Relaxed structures from a DFT study of the reaction O-Hf(NMe2)3* + O3 → O-Hf(NMe2)2(NMeCH2-OOOH)* (oxidant's insertion; following O-H* + Hf(NMe2)4 → O-Hf(NMe2)3* + HNMe2; the grafted Hf is bonded to two O of the surface) on hydroxylated monoclinic HfO2(-111), with 2.3 terminal OH and 2.3 bridging OH per nm²

They can include metastable forms and reference structures, such as a clean host or a free molecule. Learned potentials proposed many of the starting structures, and made any amorphous part.

A slab (C6H29Hf37N3O81), relaxed in r2SCAN+rVV10 with the first 45 atoms held:
156
Lattice="11.8704 0 0 -4.9449 11.0328 0 0 0 30" pbc="T T F"
H 5.751 0.775 6.004
H 0.148 4.439 6
H 6.411 8.122 6.001
O 6.536 0.742 6.556
O 0.933 4.409 6.553
O 7.196 8.091 6.554
H 7.313 2.317 6.789
H 1.708 5.995 6.787
H -3.897 9.674 6.787
O 7.827 3.063 7.194
O 2.221 6.74 7.193
O -3.384 10.418 7.194
O 10.59 0.437 7.717
O 4.985 4.115 7.717
O -0.62 7.793 7.717
O 4.18 0.523 7.891
O -1.425 4.201 7.891
O 4.84 7.878 7.891
O 1.743 1.992 8.309
Hf 9.5 2.307 8.263
O 8.008 5.67 8.308
Hf 3.895 5.984 8.263
O 2.403 9.348 8.307
Hf -1.71 9.662 8.263
Hf 6.26 0.164 8.485
O 8.253 0.694 8.528
Hf 3.756 2.563 8.468
Hf 0.655 3.841 8.484
O 2.648 4.372 8.528
Hf -1.849 6.241 8.467
Hf 6.92 7.519 8.484
O -2.957 8.05 8.527
Hf 4.416 9.918 8.467
Hf 0.508 0.409 8.787
Hf 6.774 4.087 8.787
Hf 1.168 7.764 8.787
O 5.817 2.116 9.188
O 0.213 5.793 9.187
O 6.478 9.47 9.187
O -0.556 2.245 9.378
O 5.71 5.923 9.378
O 0.104 9.6 9.378
O 8.502 3.201 9.728
O 2.897 6.879 9.728
O -2.708 10.556 9.728
O 3.698 2.766 10.437
O -1.904 6.451 10.437
O 4.362 10.118 10.431
O 6.603 0.15 10.795
O 1.015 3.825 10.798
O 7.287 7.511 10.795
O 0.207 0.29 10.94
O 6.472 3.979 10.939
O 0.866 7.662 10.948
Hf 5.475 1.987 11.31
Hf -0.118 5.666 11.318
Hf 6.16 9.326 11.291
Hf -0.266 2.278 11.53
Hf 6 5.965 11.534
O 4.216 0.413 11.626
O -1.382 4.084 11.592
O 4.88 7.776 11.592
Hf 0.385 9.642 11.599
O 9.622 1.674 11.66
Hf 8.517 3.496 11.737
O 4.023 5.367 11.678
Hf 2.901 7.18 11.744
O -1.586 9.034 11.695
Hf -2.692 10.842 11.754
Hf 8.361 0.112 11.963
Hf 2.772 3.799 11.993
Hf -2.809 7.45 12.013
O 8.038 5.474 12.347
O 1.769 1.782 12.352
O 2.421 9.162 12.354
O 7.232 1.944 12.504
O 1.636 5.638 12.511
O -3.974 9.298 12.534
O 5.208 10.354 12.843
O 4.55 2.995 12.873
O -1.057 6.64 12.879
O -0.294 2.527 13.561
O 5.991 6.264 13.554
O 0.359 9.91 13.638
O 8.828 3.489 13.865
O 3.198 7.226 13.9
O -2.411 10.865 13.962
O 2.407 3.683 14.068
O -3.148 7.337 14.126
O 3.086 11.022 14.074
Hf 1.452 1.686 14.475
Hf 7.73 5.359 14.467
Hf 2.095 9.046 14.489
Hf 7.606 1.939 14.71
O 6.245 8.76 14.745
O 5.611 1.414 14.836
O -0.005 5.049 14.793
Hf 1.988 5.611 14.777
Hf -3.66 9.274 14.755
Hf 5.135 10.566 14.801
Hf 4.49 3.264 14.882
O 6.53 3.782 14.869
O 0.229 0.087 15.026
Hf -1.269 3.447 15.03
Hf -1.103 6.824 14.959
Hf 4.987 7.158 15.018
O 0.917 7.444 15.004
Hf -0.647 10.937 15.184
O 9.639 1.562 15.416
O 4.051 5.294 15.377
O 3.227 1.739 15.481
O 9.482 5.242 15.527
O -1.508 8.942 15.474
O 3.913 9.031 15.571
O 0.412 2.698 16.091
O 6.67 6.371 16.076
O 1.142 10.092 16.123
H 0.943 3.458 16.46
H 7.203 7.103 16.469
H 1.686 10.804 16.509
O 1.769 4.934 16.709
O -3.772 8.595 16.713
O 7.341 1.585 16.774
H 6.251 2.605 17.06
O 5.445 3.237 17.106
H 2.59 4.822 17.199
H 8.167 1.619 17.265
N -0.971 6.932 17.312
H 1.92 1.321 17.446
H 0.477 8.504 17.432
H -3.594 10.703 17.448
N -1.441 10.897 17.511
Hf -2.066 8.777 17.579
H 1.128 6.899 17.682
C 2.119 0.334 17.853
H -0.651 4.926 17.917
H -2.356 5.441 17.873
C 0.254 7.525 17.885
H 5.421 0.628 18.008
C -1.342 5.758 18.111
O 3.902 2.017 18.339
C 4.387 0.639 18.356
O 4.943 2.946 18.441
H 1.988 0.368 18.94
H 0.163 7.631 18.976
H -1.292 5.991 19.182
H 7.483 7.725 19.173
H 4.338 0.318 19.407
N -2.493 8.551 19.576
C 8.123 7.969 20.023
H -0.699 9.305 20.382
H 8.29 7.045 20.597
H 7.569 8.66 20.675
C -1.655 8.883 20.707
H -1.431 8 21.325
H -2.135 9.623 21.365

A slab (C6H29Hf37N3O81), relaxed in r2SCAN+rVV10 with the first 45 atoms held:
156
Lattice="11.8704 0 0 -4.9449 11.0328 0 0 0 30" pbc="T T F"
H 5.751 0.775 6.004
H 0.148 4.439 6
H 6.411 8.122 6.001
O 6.536 0.742 6.556
O 0.933 4.409 6.553
O 7.196 8.091 6.554
H 7.313 2.317 6.789
H 1.708 5.995 6.787
H -3.897 9.674 6.787
O 7.827 3.063 7.194
O 2.221 6.74 7.193
O -3.384 10.418 7.194
O 10.59 0.437 7.717
O 4.985 4.115 7.717
O -0.62 7.793 7.717
O 4.18 0.523 7.891
O -1.425 4.201 7.891
O 4.84 7.878 7.891
O 1.743 1.992 8.309
Hf 9.5 2.307 8.263
O 8.008 5.67 8.308
Hf 3.895 5.984 8.263
O 2.403 9.348 8.307
Hf -1.71 9.662 8.263
Hf 6.26 0.164 8.485
O 8.253 0.694 8.528
Hf 3.756 2.563 8.468
Hf 0.655 3.841 8.484
O 2.648 4.372 8.528
Hf -1.849 6.241 8.467
Hf 6.92 7.519 8.484
O -2.957 8.05 8.527
Hf 4.416 9.918 8.467
Hf 0.508 0.409 8.787
Hf 6.774 4.087 8.787
Hf 1.168 7.764 8.787
O 5.817 2.116 9.188
O 0.213 5.793 9.187
O 6.478 9.47 9.187
O -0.556 2.245 9.378
O 5.71 5.923 9.378
O 0.104 9.6 9.378
O 8.502 3.201 9.728
O 2.897 6.879 9.728
O -2.708 10.556 9.728
O 3.697 2.756 10.429
O -1.909 6.452 10.439
O 4.362 10.119 10.433
O 6.608 0.145 10.788
O 1.005 3.823 10.787
O 7.285 7.506 10.802
O 0.207 0.291 10.94
O 6.474 3.981 10.936
O 0.864 7.664 10.947
Hf 5.495 1.971 11.287
Hf -0.129 5.667 11.315
Hf 6.159 9.33 11.294
Hf -0.269 2.274 11.531
Hf 6.001 5.962 11.538
O 4.221 0.414 11.625
O -1.385 4.083 11.607
O 4.886 7.772 11.607
Hf 0.386 9.64 11.602
O 9.623 1.676 11.665
Hf 8.511 3.487 11.748
O 4.02 5.366 11.665
Hf 2.902 7.183 11.743
O -1.584 9.032 11.698
Hf -2.688 10.84 11.755
Hf 8.358 0.119 11.976
Hf 2.758 3.806 11.957
Hf -2.82 7.454 12.022
O 1.776 1.78 12.349
O 8.037 5.468 12.364
O 2.428 9.161 12.353
O 7.225 1.942 12.501
O 1.632 5.639 12.495
O -3.967 9.305 12.529
O 4.565 3.017 12.825
O 5.209 10.357 12.844
O -1.063 6.644 12.88
O -0.28 2.529 13.559
O 5.982 6.221 13.571
O 0.363 9.909 13.634
O 8.795 3.484 13.896
O 3.21 7.205 13.9
O 2.42 3.685 14.031
O -2.392 10.877 13.984
O -3.158 7.335 14.138
O 3.092 11.026 14.08
Hf 1.466 1.691 14.478
Hf 7.731 5.345 14.489
Hf 2.1 9.049 14.487
O 6.253 8.75 14.743
O 5.6 1.421 14.814
Hf 7.593 1.923 14.808
Hf 4.505 3.26 14.772
O 0 5.042 14.777
Hf 1.989 5.602 14.761
Hf -3.647 9.285 14.781
Hf 5.14 10.566 14.803
Hf -1.101 6.824 14.941
O 0.232 0.096 14.999
Hf -1.269 3.439 15.024
O 6.518 3.783 15.009
Hf 4.991 7.156 15.023
O 0.919 7.433 14.963
Hf -0.629 10.925 15.205
O 9.675 1.56 15.416
O 4.061 5.264 15.4
O 3.257 1.781 15.495
O 9.492 5.247 15.534
O -1.497 8.916 15.479
O 3.92 9.017 15.565
O 0.421 2.699 16.088
O 6.681 6.395 16.103
O 1.145 10.052 16.106
H 0.947 3.459 16.459
H 7.2 7.135 16.485
H 1.681 10.782 16.507
O 1.755 4.956 16.7
O -3.745 8.739 16.74
O 7.37 1.347 16.752
H 1.51 0.336 17.226
H 8.197 1.307 17.24
H 2.593 4.887 17.166
H 1.044 7.679 17.172
N -0.915 6.891 17.343
N -1.358 10.888 17.504
Hf -2.025 8.832 17.624
H 2.522 1.688 17.722
C 2.36 0.616 17.852
H 9.295 5.702 17.914
C 0.367 7.233 17.894
H -1.018 4.858 17.954
H 4.894 1.425 18.087
C -1.52 5.814 18.155
H 0.618 10.837 18.289
C 4.655 0.391 18.366
H 0.838 6.422 18.447
O -0.015 8.289 18.841
H 2.08 0.427 18.896
H 7.132 8.002 18.868
H -1.427 6.033 19.223
H 4.334 0.399 19.416
N -2.859 8.683 19.507
O 1.138 8.843 19.544
C 7.663 8.231 19.792
H 7.087 8.997 20.333
H 7.666 7.328 20.422
O 1.393 7.984 20.638
H -1.208 9.473 20.553
C -2.188 9.03 20.742
H 0.742 8.294 21.289
H -2.77 9.764 21.319
H -2.048 8.151 21.396

A slab (C6H29Hf37N3O81), relaxed in r2SCAN+rVV10 with the first 45 atoms held:
156
Lattice="11.8704 0 0 -4.9449 11.0328 0 0 0 30" pbc="T T F"
H 5.751 0.775 6.004
H 0.148 4.439 6
H 6.411 8.122 6.001
O 6.536 0.742 6.556
O 0.933 4.409 6.553
O 7.196 8.091 6.554
H 7.313 2.317 6.789
H 1.708 5.995 6.787
H -3.897 9.674 6.787
O 7.827 3.063 7.194
O 2.221 6.74 7.193
O -3.384 10.418 7.194
O 10.59 0.437 7.717
O 4.985 4.115 7.717
O -0.62 7.793 7.717
O 4.18 0.523 7.891
O -1.425 4.201 7.891
O 4.84 7.878 7.891
O 1.743 1.992 8.309
Hf 9.5 2.307 8.263
O 8.008 5.67 8.308
Hf 3.895 5.984 8.263
O 2.403 9.348 8.307
Hf -1.71 9.662 8.263
Hf 6.26 0.164 8.485
O 8.253 0.694 8.528
Hf 3.756 2.563 8.468
Hf 0.655 3.841 8.484
O 2.648 4.372 8.528
Hf -1.849 6.241 8.467
Hf 6.92 7.519 8.484
O -2.957 8.05 8.527
Hf 4.416 9.918 8.467
Hf 0.508 0.409 8.787
Hf 6.774 4.087 8.787
Hf 1.168 7.764 8.787
O 5.817 2.116 9.188
O 0.213 5.793 9.187
O 6.478 9.47 9.187
O -0.556 2.245 9.378
O 5.71 5.923 9.378
O 0.104 9.6 9.378
O 8.502 3.201 9.728
O 2.897 6.879 9.728
O -2.708 10.556 9.728
O 3.697 2.752 10.429
O -1.907 6.447 10.436
O 4.359 10.119 10.433
O 6.608 0.141 10.79
O 1.006 3.828 10.793
O 7.283 7.508 10.8
O 0.205 0.296 10.942
O 6.471 3.976 10.936
O 0.867 7.662 10.947
Hf 5.499 1.97 11.285
Hf -0.125 5.662 11.309
Hf 6.155 9.335 11.292
Hf 5.997 5.96 11.528
O 4.226 0.412 11.631
Hf -0.275 2.281 11.564
O -1.386 4.084 11.599
O 4.883 7.773 11.604
Hf 0.386 9.637 11.605
O 9.624 1.672 11.669
O 4.015 5.366 11.659
Hf 2.902 7.185 11.741
O -1.586 9.032 11.689
Hf -2.687 10.845 11.747
Hf 8.518 3.48 11.754
Hf 8.357 0.116 11.979
Hf 2.759 3.804 11.956
Hf -2.821 7.456 12.007
O 1.774 1.785 12.338
O 8.035 5.462 12.35
O 2.428 9.159 12.36
O 7.228 1.94 12.503
O 1.631 5.641 12.512
O -3.969 9.314 12.518
O 4.566 3.013 12.819
O 5.205 10.358 12.841
O -1.053 6.647 12.867
O -0.288 2.555 13.597
O 5.972 6.217 13.557
O 0.356 9.877 13.644
O 8.814 3.472 13.914
O 3.201 7.2 13.902
O 2.433 3.682 14.034
O -2.384 10.868 13.972
O -3.172 7.347 14.106
O 3.093 11.023 14.084
Hf 1.466 1.682 14.457
Hf 7.716 5.336 14.455
Hf 2.1 9.041 14.501
O 6.247 8.745 14.716
Hf -3.658 9.29 14.741
O 5.604 1.41 14.798
Hf 7.608 1.923 14.807
Hf 4.511 3.24 14.765
O 0.022 5.047 14.817
Hf 1.991 5.599 14.754
Hf 5.137 10.569 14.803
Hf -1.099 6.832 14.911
O 0.229 0.087 14.966
O 6.517 3.775 14.998
Hf 4.991 7.157 15.013
O 0.932 7.425 15.035
Hf -1.26 3.462 15.153
Hf -0.621 10.92 15.212
O 9.676 1.551 15.438
O 4.071 5.26 15.396
O 9.478 5.286 15.447
O 3.263 1.762 15.498
O -1.522 8.901 15.466
O 3.926 9.011 15.568
O 0.488 2.629 16.066
O 6.679 6.39 16.09
O 1.167 10.071 16.103
H 1.032 3.329 16.485
H 7.185 7.141 16.465
H 1.69 10.814 16.501
O -3.816 8.779 16.739
O 7.351 1.367 16.756
O 1.899 4.899 16.753
H 2.826 4.837 17.016
H 1.613 0.376 17.223
H 8.17 1.344 17.26
N -1.105 6.815 17.287
O -1.239 4.383 17.457
N -1.291 10.791 17.504
H 1.012 6.757 17.634
H 0.33 8.347 17.614
Hf -2.098 8.758 17.565
H 9.082 5.675 17.748
H 2.68 1.628 17.842
C 2.462 0.557 17.886
C -1.718 5.698 17.946
C 0.124 7.31 17.941
H 1.117 4.607 18.124
H 5.092 1.153 18.234
C 4.722 0.142 18.447
H 0.626 10.497 18.383
O -0.492 3.683 18.529
H 2.148 0.309 18.909
O 0.545 4.521 18.952
H -1.522 5.688 19.019
H 0.044 7.272 19.031
H 7.319 8.13 19.162
H 4.341 0.134 19.475
N -2.525 8.545 19.567
C 8.001 8.206 20.011
H -0.632 8.953 20.402
H 7.985 7.247 20.551
C -1.642 8.674 20.709
H 7.603 8.97 20.695
H -1.572 7.735 21.279
H -2 9.446 21.406
